First-principles data

According to r2SCAN, LiScB4H16 in Ccc2 has a computed energy band gap of 5.13 eV.
At the r2SCAN level, Rh2CuSn in P4/mmm shows a CIE 1976 lightness of 77, a CIELAB red-green coordinate a* of 1, a b* value of 0.00 and a colour coordinate C* (CIELAB) of 1.